Simulation summary

Q: What does HSE06 ΔSCF on r²SCAN+rVV10 geometries give for a surface Ga atom (bonded to 3 O, and to C of the adsorbate; 1.0 Å below the adsorbate-free surface's top heavy atom) beside reacted GaMe3 (split into C2H6Ga (on O) and CH3 (on Ga)) on OH-terminated amorphous InGaZnO<sub>4</sub> (6.9 OH nm⁻²) (coverage = 0.86/nm2) (remark: its lab check passed, but had no case like this; one small patch, and a learned potential made the glass; the surface is metastable, as it has a lower form; other products may be lower)?
A: The Ga 2p3/2 relative binding energy (substrate line set to zero) is -0.02 eV.